First-principles data

WN (Pm-3m)
functional: GGA-PBEsol
E_f: -0.55 eV per atom
lab value: WN (δ, WC-type, P-6m2): formation enthalpy = -24.5 kJ/mol (298 K)

Ag1 La5 Zn4 (P4/mmm, no. 123)
functional: r²SCAN
E_f: -0.32 eV per atom

Al1 Co1 Rh2 (Fm-3m, no. 225)
functional: r²SCAN
E_f: -0.55 eV per atom

Eu1 F1 Sb1 Zn1 (P4/nmm, no. 129)
functional: r²SCAN
remark: doubtful: it includes the strain energy of another functional's geometry
E_f: -1.92 eV per atom

Ta4 Ti4 W3 (C2/m, no. 12)
functional: GGA-PBEsol
E_f: -0.02 eV per atom

Co2 Y1 Zn1 (R3m, no. 160)
functional: DFT-LDA
remark: doubtful: it includes the strain energy of another functional's geometry
E_f: -0.17 eV per atom

Ge1 S1 Se1 (P21/c, no. 14)
functional: PBEsol+D3(BJ)
remark: doubtful: it includes the strain energy of another functional's geometry
E_f: -0.30 eV per atom

Al1 Ga1 Mg1 Se2 Te2 (C2, no. 5)
functional: PET-MAD-S 1.6 (machine-learned potential)
E_f: -0.85 eV per atom

Li2GeSO2 (Cc)
functional: GGA-PBEsol
E_f: -1.52 eV per atom

Al4 Ni1 Sc2 Si2 (I4/mmm, no. 139)
functional: SevenNet-0 (machine-learned potential)
E_f: -0.62 eV per atom

Hf5Mn4Ru (P4/mmm)
functional: r²SCAN
E_f: -0.19 eV per atom

Ba1 Pd2 Sn2 (P4/nmm, no. 129)
functional: HSE
remark: doubtful: it includes the strain energy of another functional's geometry
E_f: -0.83 eV per atom